We ran rev-vdW-DF2 on In4SbBi3 in P-43m and found that its volume is 38 Å³ per atom.
We ran mBJ on LiLuNiSn in F-43m and found that its electron effective mass is 0.60 electron masses.
When strontium gallium oxide (Sr3Ga2O6) in No. 139 is calculated with MS-B86bl (remark: doubtful: it includes the strain energy of another functional's geometry), the formation energy is -2.3 eV per atom.
When Pb2SiC in No. 156 is calculated with PBEsol, the formation energy is 0.6 eV per atom.
We ran HSE06 on ordered MgHf0.5Zr0.5N2 in No. 10 (under biaxial strain of +3.6% in the (010) plane, other dimensions fixed) and found that its computed band gap is 2.1 eV.
When MgGeAs2 in I-42d is calculated with PET-OMAD-S (machine-learned potential), the elastic constant C44 is 32.48 GPa, the Poisson's ratio (Hill average) is 0.305, the longitudinal speed of sound in a polycrystal is 4.593 km/s, the transverse speed of sound in a polycrystal is 2.431 km/s and the elastic Debye temperature is 278.0 K.
We ran PBEsol on PtAl in P4/nmm and found that its formation energy is -1.0 eV per atom. Measurements on PtAl (P213) find a formation enthalpy of -47.95 kcal/mol (298 K).
When calcium gold palladium germanide (CaAuPdGe2) in No. 119 is calculated with PBEsol (remark: without LO-TO splitting), the highest zone-center phonon is 244 cm⁻¹.
When calcium gold arsenide (CaAuAs) in No. 187 is calculated with PBEsol, the elastic constant C13 is 26.47 GPa, the elastic constant C33 is 79.21 GPa, the elastic constant C44 is 20.36 GPa, the Poisson's ratio (Hill average) is 0.322, the longitudinal speed of sound in a polycrystal is 3.675 km/s and the transverse speed of sound in a polycrystal is 1.882 km/s.
When NaRuF6 in R-3 is calculated with BLYP, the lowest optical phonon at the zone centre (negative if imaginary) is 98.06 cm⁻¹.
We ran PET-OMAD-S (machine-learned potential) on intermetallic W3Nb in No. 63 (remark: without LO-TO splitting) and found that its highest zone-center phonon is 250 cm⁻¹.
We ran mBEEF on ordered CsSnCl2.5I0.5 in No. 38 ((001) plane strained biaxially by +2%) and found that its computed band gap is 1.7 eV.